DFT results

Within HSE06, Ti3AsTe3 (#176) is found to have a theoretical energy gap of 0.00 eV.

Ag2BiCl5 (#15) was studied in r2SCAN+rVV10 shifted to the HSE06 gap, where its 589 nm refractive index for polarization 32° off the c-axis equals 2.15, its principal refractive index at 589 nm (51° from a) equals 2.19 and its refractive index at 589 nm for light polarized along b equals 2.23.

Within r2SCAN, ScAgGaSn (Pmmm) is found to have a DOS at the Fermi level of 0.33 per eV per atom.

AgIn3Bi (#11) was studied in r2SCAN+rVV10, where its occupation n_6s per Bi atom equals 1.9, its E_F-referenced center of mass of the occupied Bi 6s partial DOS equals -10.71 eV, its occupation n_6p per Bi atom equals 3.1 and its E_F-referenced center of mass of the occupied Bi 6p partial DOS equals -2.89 eV.